Calculated properties

When the (110) HfPdAgIn surface (#216) (7.0 Å film) is calculated with r2SCAN, the mean distance to the nearest neighbour is 2.770 Å, the distance between the film's outermost nuclei is 5.344 Å and the shortest distance between two atoms is 2.677 Å.
We ran LDA on neutral Vac_Sb in Y₈Sb₃PTe₄ (#166) (32-atom cell, from the pure elements) (remark: doubtful: it includes the strain energy of another functional's geometry) and found that its formation energy is 3.98 eV.
When Mn2Pt10AsP (I4/mmm) is calculated with r2SCAN, the bulk modulus is 219 GPa.
We ran PBEsol on Ta₅Nb₃O₁₂ (#1) and found that its formation energy is -2.50 eV/atom.
We ran PET-OMat-S (machine-learned potential) on Ti₆RuFe (#139) and found that its bulk modulus is 133 GPa.
We ran HSE06+D3(BJ) on a sheet of TaSe2 (R-3m) (1 layer) (remark: doubtful: it includes the strain energy of another functional's geometry) and found that its formation energy is -0.70 eV/atom.
When the (110) NbV₂Mo surface (#123) (8.7 Å film) is calculated with optB88-vdW, the computed band gap is 0.00 eV.
When the (001) surface of CaPtGe (P21/c) (10.5 Å film) is calculated with r²SCAN+SOC, the work function is 3.79 eV.